Computed values

HSE06 predicts that Ti2Ag3Al3 (space group Pmmm) (remark: doubtful: it includes the strain energy of another functional's geometry) has a formation energy of -0.14 eV per atom.
SOGGA gives Ba2GeS3 (space group C2/c) (remark: doubtful: it includes the strain energy of another functional's geometry) a formation energy of -1.41 eV per atom.